{"formula": "SnPtMg4", "sg": "#15", "xc": "r²SCAN", "nearest neighbours (Mg–Pt) [Å]": 2.64, "nearest neighbours (Mg–Sn) [Å]": 2.97}
{"formula": "GdCa2SbO6", "sg": "#7", "xc": "r²SCAN", "electron density of states mass [m_e]": 0.69, "effective density of conduction states at 300 K [per cm³]": 1.4e+19, "distance to the next conduction band of its spin [eV]": 0.11, "distance to the conduction bottom of the other spin [eV]": 0.11, "hole mass [m_e]": 5.4, "hole density of states mass [m_e]": 6.9}
{"formula": "Hf6C5O", "sg": "#12", "xc": "r²SCAN", "permittivity at 633 nm (ε1)": 3.1, "permittivity at 633 nm (ε2)": 6.7}
{"formula": "Pt2La2Ge", "sg": "#71", "xc": "r²SCAN", "permittivity at 633 nm (ε1)": 4.8, "permittivity at 633 nm (ε2)": 21}
{"formula": "TlTaP2O8", "sg": "#164", "xc": "HSE", "theoretical least direct gap [eV]": 4.84, "theoretical band gap with spin-orbit coupling [eV]": 4.48, "theoretical least direct gap with spin-orbit coupling [eV]": 4.82}
{"formula": "RhNiYB2C", "sg": "#119", "xc": "r²SCAN", "remark": "metallic, and in good metals electrons carry most of the heat", "electronic thermal conductivity by Wiedemann Franz at 300 K [W/(m K)]": 54, "bulk over shear modulus": 2.43, "longitudinal sound speed [km/s]": 6.88, "transverse sound speed [km/s]": 3.55, "mean sound speed [km/s]": 3.97, "Debye temperature [K]": 524, "minimum lattice thermal conductivity [W/(m K)]": 1.5}
{"formula": "Ce3TlRb3Se8", "sg": "#166", "xc": "r²SCAN+rVV10", "volume [Å³/atom]": 33.4}
{"formula": "BaNd2CuO5", "sg": "P4/mbm", "xc": "r²SCAN", "mean electron effective mass [m_e]": 8.80}
{"formula": "IrF4", "sg": "P212121", "xc": "r²SCAN", "effective density of valence states at 300 K [per cm³]": 1.4e+21, "distance to the next valence band of its spin [eV]": 0.00, "distance to the valence top of the other spin [eV]": 0.20}
{"formula": "Ga2MoTa3C2", "sg": "#156", "xc": "r²SCAN", "plasma frequency [eV]": 4.52, "rms Fermi velocity [×10⁵ m/s]": 5.35, "resistivity times mean free path [×10⁻¹⁶ Ω m²]": 14.3, "lowest plasma frequency [eV]": 2.25, "highest plasma frequency [eV]": 5.31, "resistivity times mean free path along best axis [×10⁻¹⁶ Ω m²]": 10.7}
{"formula": "Rh3Zr2Mg", "sg": "#123", "xc": "r²SCAN", "plasma frequency [eV]": 4.20, "rms Fermi velocity [×10⁵ m/s]": 4.64, "resistivity times mean free path [×10⁻¹⁶ Ω m²]": 14.3, "lowest plasma frequency [eV]": 2.68, "highest plasma frequency [eV]": 4.78, "resistivity times mean free path along best axis [×10⁻¹⁶ Ω m²]": 11.1}
{"formula": "OsLiCl6", "sg": "#12", "xc": "r²SCAN+rVV10", "mean Bader basin volume (Li) [Å³]": 3.6, "mean Bader basin volume (Os) [Å³]": 12.8, "mean Bader basin volume (Cl) [Å³]": 27.7}